Simulation summary

| Compound | Symmetry | Functional | Result |
|---|---|---|---|
| RaIrF6 | R-3 | r²SCAN | average Ra Bader charge 1.82 e; average Ir Bader charge 2.16 e; average F Bader charge -0.66 e |
| lithium metagermanate | Cmc2₁ | r²SCAN | average Li Bader charge 0.90 e; average Ge Bader charge 2.42 e; average O Bader charge -1.41 e |
| C10H10Br2O2 | Cc | r2SCAN+rVV10 | average C Bader charge 0.20 e; average H Bader charge 0.04 e; average O Bader charge -1.14 e; average Br Bader charge -0.02 e |
| hexagonal iron germanide | P6/mmm | r²SCAN | average Fe Bader charge 0.16 e; average Ge Bader charge -0.16 e |
| BiHfSnO₆ | P4₂nm | r²SCAN | average Bi Bader charge 2.26 e; average Hf Bader charge 2.74 e; average Sn Bader charge 2.60 e; average O Bader charge -1.27 e |
| CmHI2 | R3m | r2SCAN+rVV10 | ⟨q_Bader⟩(Cm) 1.74 e; average H Bader charge -0.60 e; average I Bader charge -0.57 e |
| Ca₂YSnN | P4/mmm | r²SCAN | average Ca Bader charge 1.35 e; average Y Bader charge 1.71 e; average Sn Bader charge -2.37 e; average N Bader charge -2.03 e |
| TlIn₅S₈ | Cm | r²SCAN | average Tl Bader charge 0.70 e; average In Bader charge 1.42 e; average S Bader charge -0.97 e |